[DFT (r2SCAN)] Ruddlesden–Popper Ba3Zr2O7: Debye velocity v_D = 3.77 km s⁻¹, max. P-wave velocity V_P over all directions = 6.54 km s⁻¹, min. single-crystal sound speed (all directions) = 3.01 km s⁻¹, polycrystalline acoustic impedance = 36.9 MRayl, Cahill–Watson–Pohl κ_L,min at T = 300 K = 0.98 W m⁻¹ K⁻¹